DFT results

* a-Al2O3/a-In3GaZn2O8 stack, In atom (bonded to 4 O at 2.04 to 2.32 Å and 1 Zn at 2.95 Å; 2.0 Å from the defect's centre; 7.0 Å into the amorphous In3GaZn2O8 from the interface) at an O vacancy (charge 0; 5.2 Å into the amorphous In3GaZn2O8 from the interface) in a stack: HSE06 (remark: one small model of the interface) In IAO charge (ground state) 0.69 e